{"compound": "Nb3Au2", "space_group": "I4/mmm", "system": "La substituting for Nb (next to 5 Au and 9 Nb), 1 in 15", "method": "vdW-DF", "density of states within about 0.4 eV of the Fermi energy [states/eV per atom]": 0.710}